First-principles data

- Fe6CoPd [P4/mmm], (001) surface, slab: large: r²SCAN r²SCAN adsorption energy of H -0.31 eV, r²SCAN adsorption energy of N -1.43 eV, difference in adsorption energies (H minus N) at the r²SCAN level 1.12 eV
- orthorhombic Li11Zr24N36 [Pmmm]: r²SCAN heat of formation -1.68 eV atom⁻¹
- monoclinic K2(SH)(SeH) [Pm], (010) surface: r2SCAN+rVV10 specific surface energy 0.29 J/m^2
- trigonal MgSb6 [P-31m]: r2SCAN+rVV10, with faces that a learned potential relaxed and DFT didn't formation energy of a 5 nm nanoparticle from MLIP-relaxed slabs (no DFT relaxation) 0.138 eV atom⁻¹